DFT results

orthorhombic Ba4 Mn1 O8 Ru1 in #65 | r2SCAN+U | mean spins with what they induce (Mn) 4 μB | mean spins with what they induce (Ru) 3 μB
CsKIrF6 in P312 | r2SCAN | mean spins with what they induce (Ir) 1 μB
low-temperature chromium triiodide | r2SCAN+U+rVV10 | mean spins with what they induce (Cr) 3 μB
trigonal Ac1 Ni1 O6 Re1 in #149 | r2SCAN+U | mean spins with what they induce (Ni) 2 μB
tetragonal As2 Ni7 Sb2 V1 in #139 | r2SCAN | mean spins with what they induce (V) 0.75 μB
cubic Ba2 Ca1 O6 Ru1 in #225 | r2SCAN | mean spins with what they induce (Ru) 1.98 μB
tetragonal Mn1 O6 Sr2 Ti1 in #123 | r2SCAN | mean spins with what they induce (Mn) 2.94 μB
orthorhombic Cd1 O10 P2 V2 in #43 | r2SCAN+U | mean spins with what they induce (V) 1 μB
cubic Ba2 O6 Rh1 Zn1 in #225 | r2SCAN | mean spins with what they induce (Rh) 2.87 μB
rhombohedral C2 Cr1 Na1 O6 in #148 | r2SCAN+U | mean spins with what they induce (Cr) 3 μB
tetragonal Fe2 In1 Nb1 in #123 | r2SCAN | mean spins with what they induce (Fe) 1.98 μB
tetragonal Cr2 Mn3 Ti1 in #123 | r2SCAN (remark: may be wrong, to judge by measurements) | mean spins with what they induce (Cr) 2.99 μB
trigonal Br2 Ca1 Eu1 H2 O2 in #156 | r2SCAN+U | mean spins with what they induce (Eu) 6.99 μB
orthorhombic Cu1 Mg1 O4 Pt1 in #74 | r2SCAN+U | mean spins with what they induce (Cu) 1 μB
BaGdCuSe3 in Cmcm | r2SCAN+rVV10 | mean spins with what they induce (Gd) 7 μB
tetragonal Ga1 Mg1 O4 Ti1 in #91 | r2SCAN | mean spins with what they induce (Ti) 0.86 μB
tetragonal Co1 La1 Mn1 P2 in #119 | r2SCAN | mean spins with what they induce (Mn) 3.03 μB | mean spins with what they induce (Co) 1.23 μB
orthorhombic Fe1 La3 Li1 O8 Sr1 in #38 | r2SCAN+U | mean spins with what they induce (Fe) 4 μB
CaMnF5 in P21/c | r2SCAN+U | mean spins with what they induce (Mn) 4 μB
BaMgMnS3 in Cmcm | r2SCAN | mean spins with what they induce (Mn) 4.89 μB
monoclinic ferrous pyrophosphate (Fe₂P₂O₇) in #14 | r2SCAN+U | mean spins with what they induce (Fe) 4 μB
A15 Ta₃Au in #223 | r2SCAN | mean spins with what they induce (Ta) 0.14 μB
Ni3Ir in I4/mmm | r2SCAN | mean spins with what they induce (Ir) 0.76 μB
hexagonal Bi2 Mn1 Ti6 in #189 | r2SCAN | mean spins with what they induce (Mn) 2.28 μB
monoclinic S4 Sc1 Ti2 in #12 | r2SCAN (remark: With all its spins parallel, the crystal lies 7.3 meV per spin above this order in r2SCAN, which is far less than in the model. So its spins don't follow the model, and none of these values can be relied on) | mean spins with what they induce (Ti) 0.65 μB
monoclinic C₅H₁₄N₂O₇Se₂V in #4 | r2SCAN+rVV10 | mean spins with what they induce (V) 1 μB
tetragonal Ag1 Co1 La2 N1 in #123 | r2SCAN | mean spins with what they induce (Co) 1.19 μB
monoclinic Ag2 Ir1 O4 in #12 | r2SCAN | mean spins with what they induce (Ir) 0.82 μB
tetragonal Al1 Mo1 O9 P2 in #130 | r2SCAN+U | mean spins with what they induce (Mo) 1 μB
VWPt4 in P4/mmm | r2SCAN (remark: With all its spins parallel, the crystal lies 68 meV per spin above this order in r2SCAN, which is far less than in the model. So its spins don't follow the model, and none of these values can be relied on) | mean spins with what they induce (V) 1.41 μB
cubic Eu2 H6 Ru1 in #225 | r2SCAN+U | mean spins with what they induce (Eu) 7 μB
orthorhombic Pt3 Rh1 in #47 | r2SCAN | mean spins with what they induce (Rh) 0.98 μB